Calculated properties

[DFT-r2SCAN] AsP2BrO8 (C2/m): E_g (r2SCAN, no SOC) = 1.94 eV
[DFT-r2SCAN] Ge2Sb2Se5 (P-3m1): E_g (r2SCAN, no SOC) = 0.33 eV